Computed values

Q: What does r2SCAN+rVV10 give for La₃S₂Te₂ (#12)?
A: The mean Bader basin volume (La) is 23.3 Å³, the mean Bader basin volume (Te) is 50.0 Å³ and the mean Bader basin volume (S) is 34.8 Å³.

Q: What does r2SCAN+U give for Fe₂LaO₆Sr (#11)?
A: The quadrupole coupling size (La) is 36.1 MHz and the highest NQR line (La) is 7.61 MHz.

Q: What does r2SCAN give for BiO₆SbTi (#149)?
A: The electron mass (in the ab plane) is 0.79 m_e and the electron mass (along c) is 3.9 m_e.

Task: estimate the r2SCAN result for Ga₂Mo₃Ti₃ (#155).
Answer: mean spins with what they induce (Ti) 0.17 μB

Task: estimate the r2SCAN result for Ca₄NPt₂ (#139).
Answer: permittivity at 633 nm (ε1) 8.5 and permittivity at 633 nm (ε2) 12

Task: estimate the r2SCAN result for PaFe4P12 (Im-3).
Answer: mean Bader charge (Pa) 1.88 e, mean Bader charge (Fe) 0.26 e and mean Bader charge (P) -0.24 e

Task: estimate the r2SCAN+rVV10 result for AsBiCa₂Eu₂O (#107).
Answer: nearest neighbours (Ca–O) 2.33 Å, nearest neighbours (Eu–O) 2.47 Å, nearest neighbours (Eu–As) 3.09 Å and nearest neighbours (Ca–Bi) 3.31 Å

Task: estimate the r2SCAN result for CaO₄Rh₂ (#227).
Answer: elastic constant (C11) 187 GPa, elastic constant (C12) 169 GPa and elastic constant (C44) 62.9 GPa

Q: What does r2SCAN give for Ru2PdAl3 (Cmmm)?
A: The permittivity at 633 nm (ε1) is 4.1 and the permittivity at 633 nm (ε2) is 18.

Q: What does r2SCAN give for BaO₅PtY₂ (#127)?
A: The field gradient Vzz (Ba) is -6.53 ×10²¹ V/m², the field gradient's asymmetry (Ba) is 0.00, the quadrupole coupling size (Ba) is 37.2 MHz, the highest NQR line (Ba) is 18.6 MHz, the field gradient Vzz (Y) is 5.44 ×10²¹ V/m² and the field gradient's asymmetry (Y) is 0.11.

Task: estimate the r2SCAN+rVV10 result for TiTeSe (C2/m).
Answer: reflectance (450 nm) 33 %, reflectance (550 nm) 32 %, reflectance (633 nm) 38 % and reflectance (650 nm) 40 %

Task: estimate the r2SCAN result for Au₂Cu₃Pd₄ (#12).
Answer: interband ε2 (0.5 eV) 45, interband ε2 (0.75 eV) 41, interband ε2 (1 eV) 46, interband ε2 (1.25 eV) 32, interband ε2 (1.5 eV) 24 and interband ε2 (2 eV) 17

Task: estimate the r2SCAN result for Gd₂O₂OsP₂Ru (#115).
Answer: electrons per atom (filled shells, Os 5d) 7.2, band centre from the Fermi level (filled shells, Os 5d) -3.03 eV, electrons per atom (filled shells, P 3p) 3.4, band centre from the Fermi level (filled shells, P 3p) -4.45 eV, electrons per atom (filled shells, O 2p) 4.8 and band centre from the Fermi level (filled shells, O 2p) -4.20 eV

Task: estimate the r2SCAN+rVV10 result for P₂Se₆Sn₂ (#7).
Answer: mean Bader charge (Sn) 0.99 e, mean Bader charge (P) 0.41 e and mean Bader charge (Se) -0.47 e

Q: What does r2SCAN+rVV10 give for PbSn₃Te₄ (#221)?
A: The bulk modulus is 46 GPa.

Task: estimate the r2SCAN result for AuBiCa₄ (#11).
Answer: states at Fermi level with spin-orbit coupling 0.33 per eV per atom